First-principles data

SiF3 adsorbed on W(110) by rev-vdW-DF2 → nearest-neighbour F_ads–W_surf distance 2.42 angstrom, nearest-neighbour Si_ads–W_surf distance 2.49 angstrom, longest intra-adsorbate F-Si bond length 1.68 angstrom